First-principles data

| crystal | space group | theory | result | experiment |
|---|---|---|---|---|
| CdZnTe$_{2}$ | #122 | DFT (PBEsol) | elastic constant C44 25.10 GPa; Poisson's ratio (Hill average) 0.322; longitudinal speed of sound in a polycrystal 3.479 km/s; transverse speed of sound in a polycrystal 1.782 km/s; elastic Debye temperature 189.4 K | - |
| LaRu2Si2N | I4/mmm | PET-OMat-S (machine-learned potential) | elastic constant C44 53.02 GPa; Poisson's ratio (Hill average) 0.350 | - |
| Sc$_{4}$Pd$_{2}$AgIn | #166 | SevenNet-l3i5 (machine-learned potential) | elastic constant C44 14.40 GPa; Poisson's ratio (Hill average) 0.404; longitudinal speed of sound in a polycrystal 4.109 km/s; transverse speed of sound in a polycrystal 1.649 km/s; elastic Debye temperature 205.2 K | - |
| Pt$_{2}$CuGa | #139 | PET-MAD-S 1.6 (machine-learned potential) | elastic constant C44 74.70 GPa; Poisson's ratio (Hill average) 0.339; longitudinal speed of sound in a polycrystal 4.228 km/s; transverse speed of sound in a polycrystal 2.088 km/s; elastic Debye temperature 289.9 K | - |
| WRu$_{2}$Ga | #123 | PET-OMAD-S (machine-learned potential) | elastic constant C44 148.9 GPa; Poisson's ratio (Hill average) 0.327; longitudinal speed of sound in a polycrystal 5.456 km/s; transverse speed of sound in a polycrystal 2.764 km/s; elastic Debye temperature 383.6 K | - |
| Ta3W3Mo | R3m | MACE-MPA-0 (machine-learned potential) | elastic constant C44 122.8 GPa; Poisson's ratio (Hill average) 0.351; longitudinal speed of sound in a polycrystal 5.127 km/s; transverse speed of sound in a polycrystal 2.459 km/s; elastic Debye temperature 321.2 K | - |
| Ru2Ni2Cu3 | R3m | PET-OMat-S (machine-learned potential) | elastic constant C44 73.38 GPa; Poisson's ratio (Hill average) 0.309; longitudinal speed of sound in a polycrystal 5.537 km/s; transverse speed of sound in a polycrystal 2.911 km/s; elastic Debye temperature 420.3 K | - |
| Ba$_{4}$HfRu$_{3}$O$_{12}$ | #166 | MACE-MPA-0 (machine-learned potential) | elastic constant C44 23.51 GPa; Poisson's ratio (Hill average) 0.338; longitudinal speed of sound in a polycrystal 4.806 km/s; transverse speed of sound in a polycrystal 2.379 km/s; elastic Debye temperature 325.8 K | - |
| wurtzite SiGe | P63mc | PET-MAD-S 1.6 (machine-learned potential) | elastic constant C44 40.01 GPa; Poisson's ratio (Hill average) 0.247; longitudinal speed of sound in a polycrystal 6.102 km/s; transverse speed of sound in a polycrystal 3.539 km/s; elastic Debye temperature 421.1 K | - |
| ScAsO$_{3}$ | #160 | HSE06 hybrid DFT | elastic constant C44 23.95 GPa; Poisson's ratio (Hill average) 0.340; longitudinal speed of sound in a polycrystal 5.994 km/s; transverse speed of sound in a polycrystal 2.949 km/s; elastic Debye temperature 403.2 K | - |
| CdZn4S4Se | I-4m2 | Stillinger-Weber (force field) | elastic constant C44 33.18 GPa; Poisson's ratio (Hill average) 0.322; longitudinal speed of sound in a polycrystal 5.159 km/s; transverse speed of sound in a polycrystal 2.642 km/s; elastic Debye temperature 317.4 K | - |
| Ta$_{5}$W$_{4}$Mo | #123 | PET-OMAD-S (machine-learned potential) | elastic constant C44 56.26 GPa; Poisson's ratio (Hill average) 0.383; longitudinal speed of sound in a polycrystal 4.189 km/s; transverse speed of sound in a polycrystal 1.826 km/s; elastic Debye temperature 241.2 K | - |
| L12 Fe$_{3}$Ga | - | r2SCAN meta-GGA | elastic constant C44 129.8 GPa; largest spin moment on one atom 2.592 μB; Poisson's ratio (Hill average) 0.340 | Fe3Ga (Fm-3m): ordered moment = 2.18 μB (for Fe, 298 K, site D) |
| HfCu$_{2}$Si$_{2}$ | #139 | PET-MAD-S 1.6 (machine-learned potential) | elastic constant C44 55.98 GPa; Poisson's ratio (Hill average) 0.317; longitudinal speed of sound in a polycrystal 5.252 km/s; transverse speed of sound in a polycrystal 2.719 km/s; elastic Debye temperature 375.9 K | - |
| Rb2LiTiCl6 | P-3m1 | MACE-MPA-0 (machine-learned potential) | elastic constant C44 2.19 GPa; Poisson's ratio (Hill average) 0.333 | - |
| Li2HfBr6 | P-31m | SevenNet-0+D3(BJ) (machine-learned potential) | elastic constant C44 3.92 GPa; Poisson's ratio (Hill average) 0.277 | - |